rhombohedral C8Si7Ta (space group R3m, no. 160) by BEEF-vdW => DOS near E_F (about ±0.4 eV) 0.133 states/eV per atom
BaSi (space group Pnma) by DFT (r2SCAN) => DOS near E_F (about ±0.4 eV) 0.351 states/eV per atom
orthorhombic Mg2PdSc (space group Cmcm, no. 63), Ti_Sc, on 1 of 6 sublattice sites by MS-PBEl => DOS near E_F (about ±0.4 eV) 0.690 states/eV per atom
cubic GeInNi (space group F-43m, no. 216), neutral Ge_In, periodic cell with 24 atoms by BEEF-vdW => DOS near E_F (about ±0.4 eV) 0.385 states/eV per atom
WCo4NiSi9 (space group R3m), neutral Si vacancy (site 5 of 9), 45-atom cell by AM05 => DOS near E_F (about ±0.4 eV) 0.320 states/eV per atom
monoclinic Nb2PdS6 (space group C2/m, no. 12) by rVV10 => DOS near E_F (about ±0.4 eV) 0.176 states/eV per atom, Voigt–Reuss–Hill shear modulus 23.96 GPa, E_VRH 61.43 GPa, Hill-averaged Poisson ratio 0.282
Pd7Cu3 (space group C2/m), neutral Cu vacancy (next to 2 Cu and 10 Pd), 30-atom cell by DFT (r2SCAN) => DOS near E_F (about ±0.4 eV) 1.005 states/eV per atom
SmCoGe (space group Pnma) by GAM (remark: doubtful) => DOS near E_F (about ±0.4 eV) 3.032 states/eV per atom, spin polarization around the Fermi energy 79.40 %, maximum spin magnetic moment on a single atom 5.693 Bohr magnetons
orthorhombic La2MnPd3Sb4 (space group C222, no. 21), In_Sb (site 2 of 3), on 1 of 12 sublattice sites by DFT (r2SCAN) (remark: not the ground state) => DOS near E_F (about ±0.4 eV) 0.378 states/eV per atom, spin polarization around the Fermi energy -9.50 %, net spin magnetization integrated over the cell 13.37 Bohr magnetons, maximum spin magnetic moment on a single atom 4.194 Bohr magnetons
cubic AlLu3N (space group Pm-3m, no. 221) by DFT-PBEsol => DOS near E_F (about ±0.4 eV) 0.367 states/eV per atom
Co3Ni5 (space group Pmm2), neutral Co-on-Ni antisite (site 5 of 5), 32-atom cell by DFT-PBEsol => DOS near E_F (about ±0.4 eV) 1.187 states/eV per atom, spin polarization around the Fermi energy -64.24 %, net spin magnetization integrated over the cell 33.49 Bohr magnetons, maximum spin magnetic moment on a single atom 1.705 Bohr magnetons
trigonal niobium monosulfide (space group P3m1, no. 156), Gd_Nb, on 1 of 18 sublattice sites by DFT-PBEsol => DOS near E_F (about ±0.4 eV) 0.594 states/eV per atom, spin polarization around the Fermi energy -3.99 %, net spin magnetization integrated over the cell 6.711 Bohr magnetons, maximum spin magnetic moment on a single atom 6.798 Bohr magnetons